AlGa2N3 (space group Cm), 50% unlike-species pairs, Cm ordering
functional: MACE-MPA-0 (machine-learned potential)
energy relative to the Cm order with 44% unlike pairs: -2.433 meV/atom

C34H26 (space group P-1)
functional: rVV10
longest distance from H to its first shell of neighbours: 1.094 Å